{"formula": "YHf2N3", "sg": "P-3m1", "case": "manganese dissolved at low concentration", "xc": "PBEsol", "E_sol(Mn_Hf) [eV]": 1.12, "enthalpy of solution of Mn substituting for Hf at the solubility limit [eV]": 1.12, "change in supercell volume on replacing one hafnium atom with manganese [Å³]": -1.0}
{"formula": "alpha-hafnium", "case": "manganese dissolved at low concentration", "xc": "PBEsol", "E_sol(Mn_Hf) [eV]": 0.90, "enthalpy of solution of Mn substituting for Hf at the solubility limit [eV]": 1.26, "change in supercell volume on replacing one hafnium atom with manganese [Å³]": -8.2}